First-principles data

(110)-oriented B2 TbBi surface
functional: r²SCAN+rVV10
surface energy per unit area: 0.67 J/m^2

(112)-oriented SrCaPb surface [Pnma]
functional: r²SCAN
surface energy per unit area: 0.69 J/m^2

(110)-oriented Ba3Ca4 surface [I4/mmm]
functional: r²SCAN
surface energy per unit area: 0.41 J/m^2

(001)-oriented Ag2CdSnTe3S surface [Cm]
functional: r²SCAN+rVV10
surface energy per unit area: 0.33 J/m^2